Relaxed structures from a DFT study of these cases:
- an As vacancy with added 2 H near the interface of Al2O3 on As-terminated In0.5Ga0.5As(001)
- an As vacancy near the interface of Al2O3 on As-terminated In0.5Ga0.5As(001)

They can include metastable forms and reference structures, such as a clean host or a free molecule. Learned potentials proposed many of the starting structures, and made any amorphous part.

A periodic cell (Al58As55Ga24H6In24O81, net moment 1 μB), relaxed in r2SCAN:
248
Lattice="11.849 0 0 0 11.7451 0 -0.5169 -0.4714 31.2563" pbc="T T T"
As 0.915 0.754 0.227
As 7.941 2.077 0.23
As 4.15 4.742 0.226
As 8.112 7.766 0.254
As 10.679 4.91 0.417
H 5.263 5.767 0.386
As 0.705 6.573 0.514
As 3.463 9.387 0.648
As 9.598 9.728 0.636
In 11.815 2.802 1.554
In 5.793 8.759 1.563
Ga 2.65 11.511 1.608
Ga 8.527 0.04 1.75
In 5.733 2.98 1.7
Ga 2.641 5.77 1.921
Ga 9.012 5.994 1.87
In 11.695 8.674 1.902
As 4.104 1.354 3.02
As 10.088 1.44 3.103
As 7.399 4.467 3.116
As 4.196 7.244 3.2
As 7.252 10.222 3.211
As 1.422 4.166 3.296
As 1.402 10.193 3.321
As 10.14 7.342 3.525
In 5.661 -0.024 4.648
Ga 8.701 2.886 4.583
In 11.593 -0.052 4.678
Ga 2.85 2.787 4.683
In 5.73 5.774 4.705
Ga 2.817 8.7 4.691
In 11.729 5.698 4.783
Ga 8.656 8.816 4.775
As 1.413 1.38 6.138
As 7.323 1.429 6.083
As 4.167 4.272 6.17
As 10.025 4.294 6.166
As 1.456 7.249 6.174
As 7.287 7.301 6.17
As 4.13 10.22 6.157
As 10.037 10.256 6.206
Ga 2.756 -0.073 7.619
Ga 8.669 -0.012 7.613
In 5.765 2.843 7.65
In 11.673 2.86 7.629
Ga 2.798 5.775 7.615
Ga 8.677 5.828 7.602
In 11.668 8.735 7.615
In 5.725 8.776 7.666
As 4.129 1.389 9.096
As 10.047 1.411 9.088
As 1.405 4.363 9.095
As 7.321 4.376 9.089
As 4.127 7.257 9.084
As 10.038 7.29 9.08
As 1.4 10.224 9.088
As 7.334 10.269 9.106
Ga 2.774 2.888 10.543
Ga 8.695 2.909 10.524
Ga 2.762 8.733 10.525
In 11.647 -0.054 10.562
In 5.734 -0.04 10.605
In 5.703 5.811 10.586
In 11.623 5.823 10.562
Ga 8.704 8.795 10.568
As 1.384 1.457 12
As 7.316 1.512 12.023
As 10.06 4.307 12.025
As 7.305 7.316 12.003
As 1.329 7.357 12
As 4.167 10.142 11.996
As 4.114 4.331 12.068
As 10.075 10.255 12.074
Ga 2.789 -0.074 13.326
Ga 8.66 5.806 13.397
Ga 2.663 5.851 13.397
Ga 8.735 0.095 13.461
In -0.193 2.883 13.57
In 5.753 2.919 13.611
In -0.173 8.823 13.617
In 5.768 8.75 13.587
As 4.083 1.312 14.855
As 4.007 7.241 14.895
As 9.966 7.233 14.886
As 7.421 10.364 14.899
As 1.363 4.46 14.978
As 7.323 4.516 15.043
As 1.473 10.421 14.969
As 10.108 1.427 15.106
Ga 2.692 2.802 16.249
Ga 2.869 8.906 16.326
Ga 8.794 8.864 16.341
In 5.633 -0.143 16.398
Ga 8.703 3.004 16.432
In 5.488 5.806 16.514
In 11.517 5.847 16.476
In -0.118 -0.059 16.747
H 1.572 2.004 17.062
As 0.778 8.002 17.522
As 6.591 8.009 17.512
As 4.549 3.596 17.612
H 8.443 0.394 17.699
As 7.333 1.43 17.743
As 4.72 9.628 17.923
As 10.67 9.486 17.973
As 10.044 4.479 18.231
H 1.98 0.106 18.716
H 1.114 7.691 18.967
Al 3.044 3.91 19.358
O 9.602 -0.286 19.72
O 1.436 4.604 19.727
Al -0.106 3.644 19.824
O 6.914 5.84 19.793
O 0.06 1.845 19.856
Al 6.944 7.784 19.898
Al 8.675 5.658 19.955
Al 1.633 0.882 20.051
Al 7.463 1.704 20.177
O 6.966 9.542 20.216
O 2.79 2.36 20.324
O 4.5 0.266 20.352
O 8.796 7.429 20.389
Al 10.431 1.001 20.453
O 9.15 2.283 20.493
O 3.841 5.091 20.533
Al 8.339 10.62 20.503
Al 5.622 10.736 20.588
O 6.058 2.722 20.694
Al 4.459 1.883 20.764
Al 5.496 5.68 20.831
O 7.123 0.115 20.903
Al 2.152 5.777 21.004
O 5.468 7.444 21.064
O 1.158 -0.109 21.402
O 2.65 7.454 21.391
O 11.204 3.743 21.566
O 8.788 4.905 21.589
O 0.391 6.328 21.57
Al 9.866 8.199 21.644
O -0.283 8.84 21.835
O 9.155 9.829 21.863
Al 9.351 3.256 21.993
Al 4.163 8.246 21.998
O 4.749 9.96 22.01
O 10.507 0.708 22.25
Al 6.156 3.274 22.435
O 6.259 5.071 22.368
Al 1.098 7.789 22.368
Al 0.668 10.344 22.395
O 4.337 2.635 22.463
O 2.005 4.744 22.495
O 7.788 2.507 22.612
Al 0.191 4.928 22.598
Al 2.743 3.256 22.938
Al 7.941 5.843 22.896
O 9.298 7.114 22.973
O 1.952 9.332 23.029
Al 9.747 10.828 23.186
Al 11.441 1.809 23.301
O 1.265 2.426 23.361
Al 4.793 10.925 23.557
O 5.89 0.715 23.708
O 10.109 2.95 23.655
O 4.117 7.659 23.711
O 11.403 10.668 23.816
O 8.477 -0.022 23.991
Al 7.48 1.433 23.985
O 3.546 0.47 24.13
O 1.248 7.237 24.071
O 7.1 7.006 24.208
O 6.093 3.114 24.283
O -0.394 5.113 24.292
O 8.315 4.797 24.364
O 6.14 9.979 24.363
Al 4.652 1.879 24.46
O 9.058 9.387 24.52
Al 8.818 7.666 24.607
Al 2.596 8.507 24.554
O 3.263 3.275 24.682
Al 5.414 7.146 24.78
O 3.772 9.917 24.843
Al 9.963 4.246 24.879
O -0.044 1.333 24.991
Al 7.728 10.402 24.951
Al 6.685 4.577 25.093
Al 1.486 2.321 25.26
O 5.133 5.445 25.279
Al 0.817 6.036 25.305
Al -0.144 -0.353 25.392
Al 3.023 -0.354 25.674
O 7.898 1.624 25.782
Al 3.635 4.595 25.86
O 2.47 5.841 25.942
O 9.576 6.905 25.943
O 1.353 10.693 25.932
Al 5.329 9.81 25.983
O 2.462 1.248 26.295
O 4.952 1.915 26.271
O 0.956 3.624 26.267
O 5.343 8.052 26.311
O 2.238 8.383 26.313
O 9.863 3.408 26.43
O 10.31 -0.018 26.476
Al 9.529 1.616 26.583
O 7.117 10.226 26.588
O 6.823 4.04 26.744
Al 6.568 2.275 26.764
O 0.296 6.661 26.883
O 4.419 11.062 26.877
Al 10.588 7.492 27.231
O 11.146 9.196 27.252
Al 1.139 9.502 27.336
O 3.52 3.808 27.476
Al 2.132 6.928 27.476
Al 3.499 1.988 27.552
Al 1.092 3.615 28.003
Al 5.205 7.573 28.045
Al 10.622 10.766 27.987
O 3.834 6.473 28.234
Al 9.689 3.662 28.279
Al 6.757 4.799 28.344
O 8.408 8.418 28.35
Al 7.691 9.973 28.253
O 9.38 1.886 28.353
O 6.904 1.966 28.424
O 6.588 6.535 28.426
O 0.459 11.076 28.376
O 1.852 2.087 28.623
Al 4.75 11.168 28.647
O 11.339 4.054 28.702
O 1.671 5.249 28.714
O 1.771 8.395 28.657
O 9.049 11.069 28.719
O 8.465 4.864 28.754
O 10.34 6.711 28.829
O 4.695 9.108 28.783
O 4.458 1.289 28.909
Al 3.616 4.852 28.997
O 6.545 11.119 29.016
Al 8.441 6.821 29.095
Al 8.006 0.76 29.211
O 5.431 4.048 29.22
O 2.966 10.995 29.166
Al 1.542 0.414 29.349
Al -0.113 5.678 29.395
Al 3.05 9.236 29.584
Al 5.68 2.307 29.702
H 9.519 9.452 30.467

A periodic cell (Al58As55Ga24H6In24O81, net moment 1 μB), relaxed in r2SCAN:
248
Lattice="11.849 0 0 0 11.7451 0 -0.5169 -0.4714 31.2563" pbc="T T T"
As 0.949 0.772 0.227
As 7.925 2.076 0.225
As 4.145 4.723 0.202
As 8.129 7.764 0.251
As 10.688 4.891 0.397
H 5.255 5.751 0.36
As 0.71 6.557 0.486
As 3.495 9.397 0.636
As 9.615 9.728 0.633
In -0.02 2.802 1.563
In 5.815 8.752 1.564
Ga 2.677 11.513 1.607
In 5.739 2.982 1.703
Ga 8.538 0.037 1.751
Ga 2.65 5.754 1.908
Ga 9.031 5.985 1.86
In 11.716 8.66 1.89
As 4.126 1.347 3.034
As 10.105 1.433 3.107
As 7.417 4.463 3.118
As 4.211 7.232 3.192
As 7.274 10.213 3.22
As 1.438 4.162 3.307
As 1.423 10.184 3.313
As 10.162 7.33 3.52
Ga 8.721 2.881 4.59
In 11.62 -0.063 4.679
In 5.687 -0.033 4.662
Ga 2.87 2.777 4.696
In 5.75 5.77 4.709
Ga 2.839 8.69 4.691
In 11.749 5.697 4.796
Ga 8.684 8.805 4.783
As 7.354 1.418 6.098
As 1.44 1.359 6.156
As 4.197 4.258 6.181
As 10.05 4.283 6.18
As 1.486 7.24 6.188
As 7.315 7.287 6.184
As 4.157 10.203 6.168
As 10.072 10.245 6.215
Ga 2.79 -0.096 7.645
Ga 8.709 -0.021 7.626
In 11.698 2.846 7.644
Ga 2.828 5.758 7.629
Ga 8.705 5.815 7.626
In 11.703 8.727 7.635
In 5.795 2.83 7.669
In 5.751 8.76 7.684
As 4.171 1.367 9.124
As 10.077 1.404 9.118
As 1.438 4.342 9.111
As 7.349 4.362 9.119
As 4.161 7.229 9.105
As 10.079 7.274 9.102
As 1.44 10.196 9.126
As 7.379 10.249 9.112
In -0.154 -0.055 10.583
In 5.797 -0.063 10.624
Ga 2.808 2.867 10.566
Ga 8.729 2.907 10.568
In 5.73 5.789 10.627
In 11.668 5.808 10.589
Ga 2.8 8.685 10.57
Ga 8.742 8.779 10.586
As 1.43 1.447 12.035
As 7.346 7.297 12.032
As 4.249 10.089 12.004
As 7.348 1.504 12.067
As 4.131 4.313 12.113
As 10.093 4.322 12.071
As 1.39 7.283 12.073
As 10.123 10.241 12.081
Ga 2.881 -0.112 13.298
Ga 8.787 0.078 13.473
Ga 2.691 5.766 13.546
Ga 8.687 5.82 13.469
In -0.131 2.926 13.601
In 5.803 8.679 13.649
In -0.148 8.776 13.613
In 5.752 2.903 13.657
As 4.064 1.29 14.9
As 1.584 10.327 14.889
As 7.483 10.332 14.892
As 4.107 7.125 15.031
As 9.992 7.272 14.965
As 10.188 1.414 15.092
As 7.333 4.49 15.094
As 1.429 4.332 15.194
In 5.703 -0.145 16.334
Ga 2.938 8.852 16.346
Ga 8.774 2.991 16.399
Ga 8.932 8.999 16.437
Ga 2.312 2.221 16.497
In 11.572 5.885 16.51
In 0.27 0.179 16.57
In 5.553 5.662 16.771
As 6.694 8.047 17.516
As 0.851 8.084 17.549
H 8.516 0.364 17.641
As 7.416 1.401 17.681
As 4.319 3.094 17.866
As 4.823 9.676 17.947
As 10.922 9.782 17.939
As 10.009 4.527 18.214
H 1.202 7.799 18.998
H 2.3 0.279 19.064
Al 2.894 3.951 19.42
O 9.514 -0.253 19.741
H 3.669 0.178 19.664
O 1.326 4.665 19.737
Al -0.21 3.684 19.825
O 6.889 5.869 19.824
O -0.008 1.861 19.861
Al 6.941 7.784 19.904
Al 8.652 5.665 19.967
Al 7.498 1.702 20.098
O 4.478 0.39 20.206
Al 1.522 1.006 20.262
O 6.959 9.515 20.296
O 8.804 7.437 20.388
Al 10.377 0.999 20.486
Al 4.504 2.16 20.467
O 9.146 2.306 20.489
O 3.778 5.15 20.496
Al 8.283 10.636 20.549
Al 5.586 10.694 20.468
O 6.179 2.793 20.617
O 2.617 2.461 20.707
O 7.005 0.13 20.81
Al 5.451 5.713 20.843
Al 2.088 5.829 21.028
O 5.417 7.474 21.058
O 2.594 7.5 21.404
O 1.076 -0.107 21.483
O 11.153 3.765 21.566
O 8.755 4.911 21.596
O 0.35 6.345 21.609
Al 9.832 8.208 21.665
O -0.329 8.848 21.89
O 9.13 9.849 21.884
O 4.658 10.04 21.926
Al 9.323 3.265 22.005
Al 4.118 8.285 21.984
O 10.458 0.711 22.27
O 4.429 2.668 22.335
Al 6.176 3.277 22.393
O 6.234 5.088 22.364
Al 1.05 7.792 22.422
O 1.986 4.723 22.46
Al 0.603 10.336 22.466
O 7.785 2.489 22.614
Al 2.709 3.133 22.633
Al 0.182 4.912 22.608
Al 7.912 5.857 22.897
O 9.266 7.126 22.981
O 1.896 9.336 23.073
Al 9.702 10.811 23.244
Al 11.4 1.805 23.32
O 1.217 2.422 23.28
Al 4.764 10.948 23.528
O 5.863 0.709 23.716
O 10.08 2.953 23.663
O 4.098 7.694 23.692
O 11.36 10.698 23.872
O 8.425 -0.014 23.999
Al 7.439 1.455 24.004
O 3.507 0.493 24.066
O 1.241 7.207 24.103
O 7.077 7.022 24.206
O 6.1 3.104 24.261
O 11.426 5.112 24.287
O 6.096 9.96 24.32
Al 4.621 1.908 24.407
O 8.295 4.81 24.359
O 3.239 3.262 24.548
O 9.017 9.401 24.523
Al 8.788 7.674 24.616
Al 2.573 8.502 24.568
Al 5.385 7.147 24.759
O 3.739 9.945 24.817
Al 9.939 4.254 24.876
Al 7.666 10.405 24.933
O -0.03 1.387 25.004
Al 6.663 4.575 25.071
Al 1.527 2.391 25.155
O 5.113 5.438 25.226
Al 0.836 5.949 25.326
Al -0.142 -0.289 25.426
Al 2.998 -0.314 25.635
O 7.875 1.637 25.795
Al 3.607 4.573 25.766
O 2.517 5.886 25.93
O 9.561 6.923 25.946
O 1.345 10.73 25.946
Al 5.277 9.817 25.955
O 2.448 1.3 26.232
O 4.928 1.944 26.231
O 1 3.732 26.169
O 5.303 8.057 26.287
O 2.228 8.419 26.323
O 9.851 3.422 26.429
O 10.298 0.019 26.483
Al 9.498 1.638 26.598
O 7.06 10.228 26.567
O 6.804 4.059 26.727
Al 6.536 2.296 26.757
O 4.389 11.094 26.843
O 0.307 6.646 26.883
Al 10.607 7.496 27.209
O 11.138 9.207 27.245
Al 1.131 9.532 27.344
O 3.499 3.826 27.419
Al 3.482 2.009 27.506
Al 2.146 6.954 27.463
Al 1.101 3.651 27.932
Al 5.199 7.594 28.029
Al 10.594 10.773 27.981
O 3.829 6.505 28.246
Al 7.651 9.999 28.235
Al 9.682 3.686 28.282
Al 6.746 4.818 28.324
O 9.356 1.914 28.365
O 6.876 1.996 28.419
O 6.581 6.554 28.404
O 8.369 8.45 28.358
O 0.428 11.095 28.377
O 1.82 2.107 28.56
O 11.347 4.083 28.642
Al 4.724 11.195 28.613
O 8.453 4.886 28.742
O 1.682 5.258 28.686
O 1.759 8.412 28.66
O 4.687 9.139 28.75
O 9.015 11.091 28.696
O 10.334 6.734 28.811
O 4.427 1.316 28.877
Al 3.611 4.864 28.955
O 6.515 11.156 28.991
Al 8.431 6.845 29.075
O 2.943 11.012 29.138
Al 7.976 0.784 29.202
O 5.407 4.071 29.187
Al 1.526 0.441 29.324
Al -0.101 5.701 29.35
Al 3.048 9.254 29.571
Al 5.643 2.33 29.691
H 9.526 9.457 30.46

A periodic cell (Al58As55Ga24H6In24O81, charge +1), relaxed in r2SCAN:
248
Lattice="11.849 0 0 0 11.7451 0 -0.5169 -0.4714 31.2563" pbc="T T T"
As 0.913 0.75 0.233
As 7.945 2.071 0.24
As 4.15 4.744 0.234
As 8.117 7.765 0.26
As 10.685 4.915 0.425
H 5.263 5.77 0.388
As 0.711 6.576 0.517
As 9.603 9.726 0.639
As 3.467 9.386 0.652
In 11.821 2.803 1.552
In 5.8 8.76 1.556
Ga 2.655 11.512 1.606
In 5.737 2.982 1.7
Ga 8.532 0.038 1.752
Ga 2.645 5.773 1.924
Ga 9.018 5.997 1.875
In 11.701 8.675 1.9
As 4.109 1.357 3.02
As 10.095 1.441 3.103
As 7.405 4.467 3.118
As 4.202 7.249 3.199
As 7.256 10.22 3.212
As 1.426 4.167 3.297
As 1.409 10.194 3.321
As 10.147 7.347 3.528
In 5.667 -0.022 4.64
Ga 8.709 2.888 4.576
In 11.601 -0.05 4.67
Ga 2.859 2.79 4.677
In 5.737 5.777 4.697
Ga 2.825 8.703 4.684
In 11.735 5.701 4.776
Ga 8.662 8.82 4.77
As 1.425 1.38 6.134
As 7.332 1.429 6.078
As 4.175 4.277 6.167
As 10.032 4.297 6.163
As 1.464 7.252 6.169
As 7.295 7.301 6.167
As 4.139 10.224 6.154
As 10.045 10.26 6.203
Ga 2.77 -0.068 7.609
Ga 8.678 -0.009 7.601
In 5.778 2.849 7.635
In 11.683 2.861 7.612
Ga 2.808 5.782 7.602
Ga 8.685 5.83 7.593
In 11.677 8.737 7.599
In 5.733 8.778 7.652
As 4.148 1.395 9.091
As 10.054 1.418 9.079
As 1.417 4.364 9.081
As 7.332 4.377 9.087
As 4.136 7.262 9.078
As 10.047 7.294 9.073
As 1.408 10.229 9.075
As 7.345 10.267 9.098
In 11.655 -0.049 10.536
Ga 2.796 2.901 10.521
Ga 8.71 2.913 10.514
In 11.629 5.815 10.534
Ga 2.773 8.747 10.502
In 5.755 -0.035 10.588
In 5.712 5.813 10.571
Ga 8.707 8.79 10.552
As 1.393 1.471 11.971
As 7.333 1.517 12.025
As 10.071 4.312 12.022
As 1.35 7.344 11.969
As 7.314 7.314 11.999
As 4.177 10.156 11.983
As 4.132 4.333 12.064
As 10.088 10.258 12.056
Ga 2.824 -0.021 13.282
Ga 8.732 0.075 13.437
Ga 8.666 5.802 13.39
Ga 2.683 5.856 13.382
In -0.138 2.923 13.54
In 5.762 2.919 13.612
In -0.172 8.779 13.552
In 5.772 8.756 13.561
As 4.079 1.331 14.867
As 4.021 7.249 14.879
As 9.969 7.233 14.879
As 1.534 10.372 14.882
As 7.411 10.378 14.887
As 1.38 4.492 14.981
As 7.346 4.506 15.044
As 10.094 1.504 15.074
Ga 2.709 2.846 16.256
Ga 8.749 8.845 16.302
Ga 2.9 8.897 16.331
In 11.48 11.405 16.325
In 5.634 -0.125 16.399
Ga 8.687 3.032 16.514
In 5.506 5.812 16.487
In 11.514 5.853 16.477
H 1.609 2.103 17.121
As 0.782 8.023 17.505
As 6.605 8.009 17.512
As 4.579 3.625 17.605
H 8.444 0.39 17.725
As 7.331 1.421 17.779
As 10.675 9.518 17.943
As 4.735 9.629 17.905
As 10.049 4.496 18.241
H 1.88 0.078 18.648
H 1.091 7.761 18.965
Al 3.046 3.905 19.344
O 9.612 -0.298 19.726
O 1.437 4.597 19.72
O 0.041 1.837 19.825
Al -0.102 3.635 19.83
O 6.914 5.856 19.796
Al 6.944 7.792 19.908
Al 1.608 0.862 20
Al 8.671 5.667 19.968
Al 7.457 1.71 20.227
O 2.789 2.324 20.246
O 6.968 9.553 20.213
O 4.519 0.252 20.324
O 8.812 7.442 20.378
Al 10.43 0.996 20.468
O 9.152 2.283 20.495
O 3.839 5.084 20.524
Al 8.346 10.624 20.522
Al 5.643 10.745 20.635
O 6.033 2.716 20.693
Al 4.438 1.865 20.76
Al 5.488 5.685 20.831
O 7.136 0.115 20.944
Al 2.151 5.766 21.006
O 5.461 7.452 21.058
O 1.15 -0.127 21.36
O 2.649 7.446 21.387
O 11.201 3.739 21.565
O 8.781 4.908 21.593
O 0.39 6.322 21.566
Al 9.866 8.191 21.661
O -0.284 8.834 21.827
O 9.156 9.82 21.871
Al 9.345 3.257 21.997
Al 4.154 8.247 22.006
O 4.75 9.961 22.025
O 10.509 0.711 22.258
O 4.304 2.629 22.446
Al 6.128 3.272 22.435
O 6.247 5.068 22.362
Al 1.098 7.784 22.366
Al 0.668 10.343 22.384
O 1.998 4.732 22.494
O 7.769 2.502 22.593
Al 0.184 4.926 22.602
Al 7.925 5.838 22.908
Al 2.731 3.254 22.973
O 9.289 7.109 22.977
O 1.953 9.329 23.02
Al 9.739 10.802 23.213
Al 11.426 1.809 23.322
O 1.253 2.418 23.381
Al 4.786 10.921 23.578
O 5.878 0.715 23.702
O 10.093 2.954 23.658
O 4.112 7.654 23.713
O 11.407 10.664 23.813
O 8.469 -0.023 23.991
Al 7.47 1.432 23.98
O 3.538 0.463 24.143
O 1.242 7.234 24.068
O 7.092 7.014 24.2
O 6.077 3.107 24.277
O -0.401 5.11 24.294
O 8.298 4.791 24.37
O 6.137 9.984 24.378
Al 4.644 1.868 24.48
O 9.054 9.39 24.52
Al 8.807 7.667 24.611
Al 2.588 8.504 24.559
O 3.266 3.268 24.698
Al 5.408 7.14 24.785
Al 9.953 4.25 24.888
O 3.767 9.909 24.852
O -0.066 1.327 25.01
Al 7.724 10.407 24.967
Al 6.674 4.558 25.105
Al 1.469 2.307 25.282
O 5.13 5.439 25.284
Al 0.81 6.038 25.307
Al -0.152 -0.365 25.4
Al 3.017 -0.363 25.688
O 7.891 1.62 25.779
Al 3.631 4.591 25.874
O 2.461 5.834 25.943
O 9.568 6.902 25.942
O 1.347 10.683 25.935
Al 5.327 9.802 25.998
O 2.456 1.24 26.307
O 4.951 1.904 26.282
O 0.948 3.616 26.28
O 5.342 8.043 26.317
O 2.229 8.374 26.316
O 9.855 3.404 26.432
O 10.293 -0.036 26.475
Al 9.525 1.607 26.582
O 7.116 10.217 26.602
Al 6.566 2.26 26.778
O 6.814 4.025 26.753
O 0.287 6.656 26.885
O 4.415 11.055 26.886
Al 10.578 7.486 27.236
O 11.139 9.188 27.255
Al 1.132 9.491 27.341
O 3.516 3.801 27.486
Al 2.125 6.917 27.483
Al 3.493 1.981 27.566
Al 1.086 3.609 28.016
Al 10.615 10.757 27.992
Al 5.202 7.563 28.051
O 3.831 6.463 28.235
Al 9.685 3.652 28.283
Al 7.688 9.962 28.268
O 9.378 1.875 28.352
O 6.903 1.955 28.437
Al 6.754 4.788 28.352
O 6.586 6.524 28.433
O 8.407 8.407 28.354
O 0.452 11.071 28.377
O 1.849 2.081 28.634
O 11.334 4.045 28.712
O 1.664 5.247 28.718
O 1.766 8.386 28.662
O 9.047 11.058 28.732
Al 4.747 11.16 28.657
O 8.462 4.852 28.761
O 10.335 6.702 28.833
O 4.691 9.099 28.787
O 4.455 1.281 28.92
Al 3.616 4.845 29.005
O 6.542 11.11 29.028
Al 8.437 6.81 29.1
Al 8.007 0.75 29.221
O 5.428 4.038 29.229
O 2.96 10.987 29.17
Al 1.537 0.405 29.353
Al -0.119 5.672 29.4
Al 3.045 9.227 29.586
Al 5.677 2.297 29.712
H 9.521 9.449 30.469

A periodic cell (Al58As55Ga24H6In24O81, charge -1), relaxed in r2SCAN:
248
Lattice="11.849 0 0 0 11.7451 0 -0.5169 -0.4714 31.2563" pbc="T T T"
As 0.935 0.763 0.209
As 7.935 2.08 0.222
As 4.139 4.722 0.196
As 8.11 7.748 0.242
As 10.65 4.859 0.389
H 5.249 5.745 0.381
As 0.674 6.528 0.483
As 3.468 9.381 0.632
As 9.592 9.713 0.633
In 11.799 2.779 1.558
In 5.786 8.734 1.563
Ga 2.646 11.496 1.604
Ga 8.519 0.023 1.74
In 5.718 2.96 1.685
Ga 2.622 5.74 1.893
Ga 8.999 5.961 1.851
In 11.688 8.636 1.883
As 4.095 1.332 3.017
As 10.074 1.413 3.103
As 7.38 4.443 3.11
As 4.174 7.213 3.185
As 7.243 10.202 3.206
As 1.409 4.147 3.29
As 1.385 10.165 3.305
As 10.127 7.309 3.509
In 5.644 -0.055 4.65
Ga 8.681 2.859 4.583
Ga 2.831 2.759 4.681
In 5.705 5.744 4.701
Ga 2.797 8.67 4.683
In 11.575 11.656 4.677
In 11.71 5.67 4.784
Ga 8.642 8.781 4.769
As 1.392 1.348 6.132
As 7.304 1.399 6.084
As 4.147 4.238 6.171
As 10.007 4.261 6.164
As 1.437 7.22 6.174
As 7.266 7.27 6.163
As 4.109 10.186 6.152
As 10.019 10.218 6.206
Ga 2.731 -0.11 7.622
Ga 8.648 -0.049 7.618
In 11.65 2.823 7.635
Ga 2.773 5.738 7.622
Ga 8.654 5.794 7.605
In 11.647 8.697 7.629
In 5.739 2.804 7.662
In 5.702 8.741 7.669
As 4.101 1.345 9.103
As 10.027 1.371 9.091
As 1.378 4.325 9.102
As 7.298 4.342 9.092
As 4.105 7.219 9.085
As 10.012 7.249 9.087
As 1.379 10.187 9.098
As 7.307 10.234 9.11
Ga 8.667 2.867 10.533
Ga 2.737 8.684 10.543
In 5.699 -0.088 10.625
In 11.622 -0.096 10.581
Ga 2.742 2.84 10.558
In 5.677 5.773 10.598
In 11.594 5.782 10.584
Ga 8.679 8.76 10.58
As 1.36 1.409 12.021
As 7.28 1.473 12.025
As 10.029 4.259 12.039
As 1.303 7.315 12.019
As 7.273 7.281 12.016
As 4.143 10.085 12.021
As 4.083 4.293 12.073
As 10.044 10.214 12.085
Ga 2.741 -0.153 13.364
Ga 2.634 5.805 13.421
Ga 8.625 5.767 13.413
Ga 8.711 0.071 13.477
In 11.61 2.817 13.6
In 5.72 2.879 13.615
In 5.736 8.691 13.636
In -0.19 8.803 13.642
As 4.063 1.261 14.86
As 9.941 7.197 14.883
As 7.409 10.31 14.918
As 1.346 4.392 15
As 3.976 7.163 14.951
As 1.398 10.414 15.029
As 10.101 1.332 15.138
As 7.269 4.481 15.066
Ga 2.625 2.683 16.281
Ga 2.809 8.87 16.331
In 5.612 -0.196 16.407
Ga 8.685 2.942 16.383
Ga 8.781 8.807 16.385
In 11.497 5.811 16.465
In 5.439 5.718 16.617
In -0.041 0.044 16.99
H 1.442 1.845 16.981
As 6.525 7.976 17.521
As 0.738 7.949 17.554
H 8.44 0.353 17.684
As 7.33 1.387 17.735
As 4.469 3.438 17.708
As 4.658 9.605 17.944
As 10.63 9.431 17.994
As 10.015 4.465 18.225
H 2.241 0.448 18.795
H 1.1 7.585 18.982
Al 3.023 3.938 19.439
O 9.608 -0.26 19.72
O 1.424 4.64 19.745
Al -0.13 3.691 19.83
O 6.906 5.851 19.799
O 0.09 1.898 19.927
Al 8.666 5.671 19.948
Al 6.939 7.809 19.896
Al 1.658 0.964 20.157
Al 7.503 1.717 20.155
O 6.962 9.573 20.199
O 4.523 0.341 20.356
O 8.774 7.44 20.406
Al 10.452 1.015 20.452
O 9.18 2.302 20.491
O 3.845 5.141 20.55
Al 8.345 10.639 20.495
Al 5.622 10.78 20.567
Al 4.538 1.966 20.731
O 2.767 2.487 20.674
O 6.139 2.787 20.677
O 7.134 0.142 20.901
Al 5.507 5.711 20.854
Al 2.146 5.827 21.024
O 5.481 7.472 21.083
O 1.171 -0.12 21.408
O 2.652 7.498 21.408
O 11.189 3.804 21.565
O 8.785 4.921 21.584
O 0.402 6.361 21.589
Al 9.869 8.223 21.629
O -0.283 8.863 21.864
O 9.155 9.851 21.862
Al 9.372 3.281 21.988
Al 4.173 8.283 21.997
O 4.747 10 21.993
O 10.521 0.71 22.247
Al 6.221 3.306 22.436
O 6.281 5.105 22.388
Al 1.099 7.812 22.401
Al 0.666 10.358 22.419
O 4.46 2.646 22.482
O 2.017 4.745 22.481
O 7.827 2.515 22.618
Al 0.214 4.947 22.602
Al 2.744 3.173 22.684
Al 7.968 5.874 22.89
O 9.319 7.141 22.971
O 1.944 9.351 23.062
Al 9.754 10.84 23.193
Al 11.451 1.808 23.299
O 1.27 2.416 23.283
Al 4.813 10.953 23.546
O 5.916 0.719 23.74
O 10.129 2.955 23.651
O 4.133 7.69 23.709
O 11.412 10.707 23.837
O 8.493 0.003 23.998
Al 7.496 1.461 24
O 3.557 0.496 24.091
O 1.27 7.232 24.091
O 7.123 7.026 24.216
O 6.16 3.126 24.295
O -0.383 5.128 24.289
O 6.152 9.976 24.345
Al 4.661 1.925 24.404
O 8.351 4.826 24.358
O 9.07 9.414 24.515
O 3.254 3.283 24.589
Al 8.838 7.692 24.603
Al 2.613 8.52 24.56
Al 5.43 7.164 24.77
O 3.786 9.947 24.835
Al 9.987 4.251 24.869
Al 7.73 10.423 24.936
O 0.005 1.385 24.99
Al 6.717 4.611 25.08
Al 1.557 2.388 25.173
O 5.152 5.457 25.247
Al 0.86 5.994 25.316
Al -0.108 -0.294 25.399
Al 3.04 -0.312 25.646
O 7.921 1.642 25.796
Al 3.643 4.591 25.785
O 2.53 5.885 25.936
O 9.592 6.945 25.946
O 1.378 10.73 25.935
Al 5.334 9.833 25.967
O 4.96 1.961 26.238
O 1.011 3.706 26.195
O 2.478 1.295 26.253
O 5.352 8.073 26.302
O 2.261 8.42 26.317
O 9.889 3.429 26.429
O 10.344 0.025 26.479
Al 9.543 1.644 26.594
O 7.121 10.249 26.575
Al 6.576 2.313 26.741
O 6.85 4.076 26.732
O 0.331 6.665 26.884
O 4.433 11.1 26.858
Al 10.63 7.514 27.212
O 11.17 9.22 27.249
Al 1.163 9.537 27.333
O 3.53 3.837 27.434
Al 3.519 2.018 27.511
Al 2.174 6.96 27.463
Al 1.129 3.653 27.946
Al 5.231 7.605 28.037
Al 10.638 10.791 27.98
O 3.861 6.512 28.245
Al 7.697 10.011 28.241
Al 9.714 3.694 28.282
Al 6.779 4.827 28.328
O 9.393 1.921 28.363
O 6.911 2.005 28.408
O 6.612 6.562 28.405
O 8.404 8.458 28.367
O 0.475 11.102 28.371
O 1.859 2.116 28.581
Al 4.762 11.204 28.625
O -0.473 4.092 28.656
O 8.487 4.897 28.74
O 1.707 5.277 28.686
O 1.791 8.422 28.653
O 9.06 11.104 28.701
O 10.362 6.745 28.811
O 4.717 9.144 28.769
O 4.464 1.324 28.881
Al 3.642 4.874 28.963
O 6.555 11.161 28.998
Al 8.458 6.849 29.077
Al 8.013 0.797 29.198
O 5.442 4.083 29.196
O 2.983 11.024 29.157
Al 1.561 0.449 29.33
Al -0.068 5.718 29.338
Al 3.072 9.263 29.575
Al 5.683 2.339 29.684
H 9.507 9.448 30.463
